Simulation summary

Calculations on a neutral Ag vacancy in La5Ag2Zn in I4/mcm (32-atom cell, from the pure elements) with DFT-PBEsol yield a ΔE$_f$ of 1.1 eV. With hybrid DFT (HSE06), we obtain for a neutral Ge vacancy (VGe) (site 1 of 4) in Y$_4$Ge$_7$ in P2$_1$ (supercell of 44 atoms, under yttrium-rich conditions) (remark: doubtful: it includes the strain energy of another functional's geometry) a ΔE$_f$ of -1.1 eV. With hybrid DFT (HSE06), we obtain for a neutral As antisite on the S site (AsS) in La$_8$AsTe$_4$S$_3$ in R$\bar{3}$m (32-atom supercell, referenced to the pure elements) (remark: doubtful: it includes the strain energy of another functional's geometry) a ΔE$_f$ of 0.8 eV. With hybrid DFT (HSE06), we obtain for a neutral La antisite on the Ga site (LaGa) (4-fold site) in La$_2$Pt$_4$Ga$_3$Si in P$\bar{4}$m2 (30-atom supercell, referenced to the pure elements) (remark: doubtful: it includes the strain energy of another functional's geometry) a ΔE$_f$ of 1.8 eV. Calculations on a neutral Sb self-interstitial (Sb$_{\mathrm{i}}$) in NiAu$_2$Sb$_6$ in P$\bar{3}$1m (27-atom supercell, referenced to the pure elements) with r²SCAN+SOC (remark: doubtful: it includes the strain energy of another functional's geometry) yield a ΔE$_f$ of 1.1 eV. With DFT (LDA), we obtain for a neutral Se vacancy (VSe) (site 1 of 8) in ZrSn$_4$S$_2$Se$_8$ in P3m1 (45-atom supercell, referenced to the pure elements) (remark: doubtful: it includes the strain energy of another functional's geometry) a ΔE$_f$ of 1.3 eV. Calculations on a neutral Mg vacancy (VMg) in MgAuSb in I$\bar{4}$m2 (-2% biaxial (001) strain, 24-atom supercell, elemental reference states) with DFT-PBEsol yield a ΔE$_f$ of 0.8 eV. Calculations on a neutral Si vacancy (VSi) in USiS in P4/nmm (24-atom supercell, referenced to the pure elements) with hybrid DFT (HSE06) (remark: doubtful: it includes the strain energy of another functional's geometry) yield a ΔE$_f$ of 1.8 eV.